Calculated properties

At the r2SCAN+rVV10 level, Ce-substituted Pbca Hf0.5Zr0.5O2 (antipolar orthorhombic), Ce/(all cations) = 12.5% (Hf14Zr14Ce4O64 SQS supercell, one configuration, matched to the polar phase's (001) plane at -2% biaxial strain, own lowest-energy orientation) shows a Bader charge of Ce (average) of 2.41 e, a Bader charge of Hf (average) of 2.73 e, a Bader charge of Zr (average) of 2.69 e and a Bader charge of O (average) of -1.33 e.